Calculated properties

When NbCo3C4 in #221 is calculated with PBEsol (remark: doubtful: the cell and its end members may not have kept one structure), the mixing energy relative to NbC and CoC in the Fm-3m structure is 135.4 meV per atom.